Calculated properties

Mn4Cu3As4 [I-42m], (101) surface / BEEF-vdW, on RPBE's structures / E_ads of CH3 (BEEF-vdW): 0.94 eV